Calculated properties

1. (10-10)-oriented Ag5Cu4 surface (P31m), film thickness 12.4 Å: HSE06 (remark: doubtful) WF 4.0 eV